Simulation summary

RhCu3Ga3 (P63/m), (0001) surface, 8.2 Å film by HSE (remark: doubtful: it includes the strain energy of another functional's geometry) → surface energy 1.00 J m⁻²
BaGeAs2 (I-42d), (110) surface, 15.8 Å film by GAM (remark: doubtful: it includes the strain energy of another functional's geometry) → surface energy 0.25 J m⁻²
Ti3FeRh2 (P4/mmm), (101) surface, 5.6 Å film by PET-OMat-S (machine-learned potential) → surface energy 2.14 J m⁻²
Mg3RhAl3Si2 (P-62m), (10-10)-oriented surface, 5.8 Å film by r²SCAN → surface energy 1.11 J m⁻²
BaCuGa2 (Cmcm), (001)-oriented surface, 10.6 Å film by HSE (remark: doubtful: it includes the strain energy of another functional's geometry) → surface energy 0.84 J m⁻²
Bi5Se8 (F-43m), (001)-oriented surface, 11.9 Å film by DFT-LDA → surface energy 0.22 J m⁻²
WPd5Cu4 (P4/mmm), (110)-oriented surface, 7.9 Å film by PET-MAD-S 1.6 (machine-learned potential) → surface energy 1.92 J m⁻²
strontium trisulfide (SrS3) (P-421m), (100)-oriented surface, 13.3 Å film by DFT-LDA (remark: doubtful: it includes the strain energy of another functional's geometry) → surface energy 0.52 J m⁻²
MgPbSnSe3 (P3m1), (11-20)-oriented surface, 8.3 Å film by GGA-PBEsol → surface energy 0.36 J m⁻²
MgZrPtAg (F-43m), (110)-oriented surface, 4.6 Å film by SevenNet-0 (machine-learned potential) → surface energy 1.06 J m⁻²
Sc6IrAs2 (P-62m), (10-10)-oriented surface, 6.3 Å film by BEEF-vdW (remark: doubtful: it includes the strain energy of another functional's geometry) → surface energy 1.00 J m⁻²
Ti4C2O (C2/m), (001) surface, 9.2 Å film by MACE-MPA-0 (machine-learned potential) → surface energy 2.18 J m⁻²
CaLa2Ni2 (Cmmm), (100) surface, 8.3 Å film by HISS (remark: doubtful: it includes the strain energy of another functional's geometry) → surface energy 0.73 J m⁻²
CaHgI2 (R-3m), (11-20)-oriented surface, 19.7 Å film by N12 (remark: doubtful: it includes the strain energy of another functional's geometry) → surface energy 0.11 J m⁻²
Sr2Mn2SnO8 (C2/m), (110)-oriented surface, 15.5 Å film by PET-OMat-S+D3(BJ) (machine-learned potential) → surface energy 1.00 J m⁻²
Ag2AuGaF6 (C2/m), (010)-oriented surface, 4.3 Å film by GGA-PBEsol → surface energy 0.28 J m⁻²